Simulation summary

reaction Rh(acac)(cod)* + O* → Rh(cod)* + CH3C(O)2CHC(CH3)O* on Rh(211) precovered with 7.9 O per nm², 1.78 nm² cell, acac: acetylacetonate, cod: 1,5-cyclooctadiene by RPBE//rev-vdW-DF2 (remark: the layer rearranges into a higher form than its reference, and a lower one may exist; the clean surface's value is doubtful; the clean surface was searched harder than the layer; only an estimate, as no saddle converged; it binds differently on the clean surface; the clean surface's cell may differ in width) → ΔE_TS relative to the clean surface (gas-phase reference for both) 3.18 eV